PtTeS on HfSe2 was studied in HSE06 with r²SCAN's spin-orbit shift, where its calculated bandgap of HfSe2 equals 1.132 eV and its calculated bandgap of PtTeS equals 1.230 eV.
monolayer ZrNBr stacked on monolayer MoSe2 was studied in HSE06 with r²SCAN's spin-orbit shift, where its calculated bandgap of MoSe2 equals 1.795 eV and its calculated bandgap of ZrNBr equals 2.579 eV.
monolayer SnS2 stacked on monolayer ZrSSe was studied in HSE06 with r²SCAN's spin-orbit shift, where its calculated bandgap of ZrSSe equals 1.376 eV and its calculated bandgap of SnS2 equals 2.457 eV.
monolayer ZrSe3 stacked on monolayer PdSe2 was studied in HSE06 with r²SCAN's spin-orbit shift, where its calculated bandgap of PdSe2 equals 2.252 eV and its calculated bandgap of ZrSe3 equals 1.222 eV.